Calculated properties

Cadmium substituting for zirconium (CdZr) in ZrO2 (Pca2_1) was studied in r²SCAN (remark: this charge state isn't settled), where its nearest-neighbour Cd–O distance, charge state +1 equals 2.12 Å and its displacement of Cd from the lattice site in charge state +1 equals 0.07 Å.

Within r²SCAN ΔSCF, an O atom (neighbours Ga at 1.83 Å (which has 4 O), Zn at 2.03 Å (4 O), In at 2.10 Å (5 O)) in low-density a-InGaZnO4 (ρ = 5.24 g/cm³) (defect-free, quenched sample 1) (remark: not checked against measurements; a learned potential made the glass) is found to have an oxygen 1s core-level binding energy minus its mean value in the film without defects of -0.08 eV.

Within r²SCAN+rVV10, polar orthorhombic HfO2 (space group 29) with cation-site Ca at 6.25% and compensating O vacancies on 3.12% of the O sublattice ((111) film at -2% biaxial strain, one quasi-random Hf30Ca2O62 cell) is found to have an effective coordination number (ECN) of Ca of 5.9, a mean bond length at Ca sites of 2.286 Å, an effective coordination number (ECN) of Hf of 6.6, a mean bond length at Hf sites of 2.111 Å, an effective coordination number (ECN) of O of 3.4 and a mean bond length at O sites of 2.115 Å.

Within r²SCAN, an O atom (bonded to 3 Ga; to 4 Ga without the defect; 3.98 Å from the defect) at interstitial H (charge -1; as a hydroxyl; nearest metals Ga at 2.3 Å, Ga at 2.4 Å, Ga at 2.4 Å, Ga at 2.9 Å and Ga at 3.0 Å) in amorphous Ga-Zn mixed oxide with a molar Ga-to-Zn ratio of 5:1 (remark: such values missed their lab check; a learned potential made the glass; metals trap two of the electrons, and in HSE06 such forms are almost never as stable as charge +1) is found to have a C_Q(¹⁷O) of 6.01 MHz and an asymmetry parameter η of the electric field gradient tensor of 0.42.

Within GGA-PBEsol, antisite disorder in PtSi (Pnma) (long-range order parameter 0.76, where 1 is ordered and 0 random) (remark: the perfect host distorts too; the lattice partly rebuilt itself on relaxing; a cell changed shape, which a film might not allow) is found to have a typical spacing from one platinum atom to the closest other platinum atom of 2.80 Å, a typical separation of Pt from its nearest Si neighbour of 2.39 Å and a typical spacing from one silicon atom to the closest other silicon atom of 2.69 Å.

Within ωB97M-V//ωB97X-D3(BJ), dissociative electron attachment to gas-phase Ga(NH3) giving Ga⁻ + NH3 (remark: not checked against measurements; an atom's spin-orbit lowering may be too small) is found to have a thermodynamic energy threshold E_thr at 0 K of 0.14 eV.

gaseous Fe(CO)3 was studied in PBE0-D3(BJ), where its triplet → BS singlet spin-state energy ΔE equals 38.6 kJ mol⁻¹.

Within transition-state theory on rev-vdW-DF2//r²SCAN+rVV10, 1,2,4-triazole adsorbed on amorphous HfO2 with 6.7 OH/nm² (1.19 nm² cell, gas at 10 Pa) (remark: not checked against measurements; one patch of a glass that a learned potential made) is found to have a log10 θ_mol,eq (fractional, non-reactive) at 250 °C of -1.4.

Within ωB97M(2)//PBE0-D3(BJ), the gas-phase reaction GaCl2(NH2) → GaCl(NH2) + Cl (remark: not checked against measurements) is found to have a DH_298 (bond dissociation enthalpy) of 424.2 kJ mol⁻¹.

Within RPBE//rev-vdW-DF2, the reaction CH3OH* → CH3O* + H* on Al-terminated γ-TiAl(110) is found to have an activation energy from the adsorbed reactant of 0.51 eV and an E_TS − E(gas-phase reactant) of 0.22 eV.

Within scalar-relativistic CCSD(T), the Al + Tl system (two neutral atoms in free space) (lowest electronic state found, classical scattering by the repulsive part of the potential, by centre-of-mass energy) (remark: not checked against measurements) is found to have a MTCS at 100 eV of 4.16 Å² and a MTCS at 300 eV of 2.56 Å².

a free-standing brookite TiO2 nanosheet with (001) faces and 3 cation layers (indexed on a 9.2 × 5.4 × 5.1 Å cell, bare) was studied in LDA on r²SCAN+rVV10 geometries (remark: not checked against measurements; it may have no barrier to the lower form; these methods wrongly put other TiO2 phases below rutile; only metastable), where its energy relative to bulk rutile (P42/mnm) equals 712.2 meV per cation.

anatase TiO2 with 2 Ti replaced by Zr in a supercell of 8 formula units (one quasi-random cell, stress-free, space group P-1) was studied in r²SCAN+rVV10 (remark: not checked against measurements), where its average distance from Ti to its bonded neighbors equals 1.952 Å, its shortest Ti–ligand distance equals 1.897 Å, its ECN of Ti equals 5.9, its maximum displacement of titanium atoms from their ideal sites equals 0.10 Å, its average distance from Zr to its bonded neighbors equals 2.067 Å and its shortest Zr–ligand distance equals 2.036 Å.

Within rev-vdW-DF2 on r²SCAN+rVV10 geometries, single Li atom on suspended single-layer 1H-WSe2 with one V_Se in the top face (remark: the same calculation in r2SCAN+rVV10 missed its lab check; the path crosses beside the opening) is found to have an energy of the transition state for crossing the sheet, with the free atom as zero of 1.58 eV and an energy relative to an adatom on the pristine sheet at the transition state for passing through of 2.61 eV.

the gas-phase reaction Si2Cl6 → SiCl4 + SiCl2 was studied in ωB97M(2)//PBE0-D3(BJ) (remark: not checked against measurements), where its Δ_rH(298 K) equals 135.1 kJ mol⁻¹.

Within HSE06 on r²SCAN geometries, the coherent twin boundary on (111) in BN (F-43m) (a rotation twin, with 2×10²⁰ free electrons per cm³) (remark: not checked against measurements; the cell has little or no gap) is found to have a planar fault energy of 102 mJ/m².